W3MoRh2 (Fmm2) / DFT-r2SCAN / calculated band gap 0.00 eV
Zn₂SnCdTe₄ (I4̄, no. 82) / evGW@r²SCAN / calculated band gap 1.19 eV
Nb2PtAl3 (Cmmm) / WC / calculated band gap 0.00 eV
CsCl-type InRh (Pm3̄m, no. 221), -1% equibiaxial strain in (001) / HSE03 / calculated band gap 0.00 eV
AlGaSb₂ (R3m, no. 160), biaxially strained by +2.4% in the (0001) plane, cell otherwise fixed / WC / calculated band gap 0.00 eV
Ti2AgB2 (Cmmm) / LDA (VWN) / calculated band gap 0.00 eV
AlGaRu₂ (P4/mmm, no. 123), in the Co₂GaAl lattice / DFT-HSE06 / calculated band gap 0.00 eV
AlGaIn₃N₅ (R3m, no. 160), -1.5% equibiaxial strain in (101̄0) / evGW0@r²SCAN / calculated band gap 1.02 eV